First-principles data

Q: What does PBEsol give for orthorhombic Au5Al3 (space group Cmmm) (remark: without LO-TO splitting)?
A: The highest-frequency Γ mode without LO–TO splitting is 294 cm⁻¹.

Q: What does MACE-MPA-0 (machine-learned potential) give for tetragonal AgAl2Se4 (space group P-42m) (remark: without LO-TO splitting)?
A: The highest-frequency Γ mode without LO–TO splitting is 339 cm⁻¹.

Q: What does PET-OMAD-S (machine-learned potential) give for monoclinic Ag2Au6GaSb (space group C2) (remark: without LO-TO splitting)?
A: The highest-frequency Γ mode without LO–TO splitting is 156 cm⁻¹.

Task: estimate the HSE06 result for Y5NiTe4 (space group I4/m) (remark: without LO-TO splitting).
Answer: highest-frequency Γ mode without LO–TO splitting 194 cm⁻¹

Q: What does MACE-MPA-0 (machine-learned potential) give for rhombohedral Cu2In2SnSb (space group R3m) (remark: without LO-TO splitting)?
A: The highest-frequency Γ mode without LO–TO splitting is 129 cm⁻¹.

Task: estimate the HSE06 result for cubic TiGa7 (space group Fm-3m) (remark: without LO-TO splitting).
Answer: highest-frequency Γ mode without LO–TO splitting 208 cm⁻¹

Q: What does SevenNet-l3i5 (machine-learned potential) give for RuCo4Ni3 (space group C2/m) (remark: without LO-TO splitting)?
A: The highest-frequency Γ mode without LO–TO splitting is 321 cm⁻¹.

Q: What does SevenNet-l3i5 (machine-learned potential) give for rhombohedral Co5PdMn2 (space group R3m) (remark: without LO-TO splitting)?
A: The highest-frequency Γ mode without LO–TO splitting is 525 cm⁻¹.

Task: estimate the SevenNet-l3i5 (machine-learned potential) result for ZnTlN3O6 (space group R3) (remark: without LO-TO splitting).
Answer: highest-frequency Γ mode without LO–TO splitting 1393 cm⁻¹

Task: estimate the r²SCAN result for rhombohedral Li2CaMgI6 (space group R3) (remark: without LO-TO splitting).
Answer: highest-frequency Γ mode without LO–TO splitting 250 cm⁻¹

Task: estimate the PET-MAD-S 1.6 (machine-learned potential) result for CaCuAsF (space group P4/nmm) (remark: without LO-TO splitting).
Answer: highest-frequency Γ mode without LO–TO splitting 345 cm⁻¹

Q: What does EAM (force field) give for monoclinic Co3Ni8 (space group C2/m) (remark: without LO-TO splitting)?
A: The highest-frequency Γ mode without LO–TO splitting is 310 cm⁻¹.